Calculated properties

Pb4SnSe2Te3 in R3m, -1.5% biaxial strain in the (0001) plane; GFN1-xTB (tight binding) (remark: without LO-TO splitting); maximum zone-center phonon frequency (no LO-TO splitting) 205 cm⁻¹
Y6P3TeS2 in C2/m, no. 12; GGA-PBEsol (remark: without LO-TO splitting); maximum zone-center phonon frequency (no LO-TO splitting) 351 cm⁻¹
Zn2Pb4SeTe5 in P3m1, no. 156; PET-OMat-S (machine-learned potential) (remark: without LO-TO splitting); maximum zone-center phonon frequency (no LO-TO splitting) 141 cm⁻¹
SnCu4 in I4/m, no. 87, -0.8% biaxial strain in the (001) plane; PET-MAD-S 1.6 (machine-learned potential) (remark: without LO-TO splitting); maximum zone-center phonon frequency (no LO-TO splitting) 201 cm⁻¹
Co2CuAgO4 in P-6m2, no. 187, on the lattice of AgCuFe2O4; GGA-PBEsol (remark: without LO-TO splitting); maximum zone-center phonon frequency (no LO-TO splitting) 663 cm⁻¹
Ir4Sb4Se3S in R3, no. 146, on the lattice of Ir4Bi4Se3S; GGA-PBEsol (remark: without LO-TO splitting); maximum zone-center phonon frequency (no LO-TO splitting) 300 cm⁻¹
TaNa3S2Se2 in Fmm2, no. 42; GGA-PBEsol (remark: without LO-TO splitting); maximum zone-center phonon frequency (no LO-TO splitting) 424 cm⁻¹
AuPtAl2Ba in I4mm, no. 107; HSE (remark: without LO-TO splitting); maximum zone-center phonon frequency (no LO-TO splitting) 288 cm⁻¹
TlGeP in P3m1; DFT-LDA (remark: without LO-TO splitting); maximum zone-center phonon frequency (no LO-TO splitting) 353 cm⁻¹
GaCuTiSc in P4mm, no. 99; HSE12 (remark: without LO-TO splitting); maximum zone-center phonon frequency (no LO-TO splitting) 255 cm⁻¹
InCo5 in P-62m, no. 189; GGA-PBEsol (remark: without LO-TO splitting); maximum zone-center phonon frequency (no LO-TO splitting) 271 cm⁻¹
Ga2InAgLa in Imm2, no. 44; GGA-PBEsol (remark: without LO-TO splitting); maximum zone-center phonon frequency (no LO-TO splitting) 224 cm⁻¹